Computed values

When an excess Ir atom in non-crystalline La2Si2O7 (charge state +1, averaged over the lowest-energy site in each cell) is calculated with r2SCAN (remark: this method missed its lab check; a learned potential made the glass), the nearest-neighbor distance of Ir is 2.04 angstrom.
We ran PBEsol on Ir on Ta's site at the 1/2⟨111⟩ 71° mixed dislocation in Ta in Im-3m (Burgers vector 1/2⟨111⟩, line along ⟨111⟩, glide plane (110), one defect per 8.5 Å of line) and found that its dNN(Ir) in the bulk is 2.80 angstrom and its Löwdin charge of Ir in the bulk is 0.33 e.